Simulation summary

Task: estimate the r2SCAN result for a Br-on-Cl substitution in NaO$_2$Cl [C2/c, no. 15] (1 in 6).
Answer: calculated largest energy gap near the Fermi level 2.667 eV and calculated HOMO-LUMO gap 2.667 eV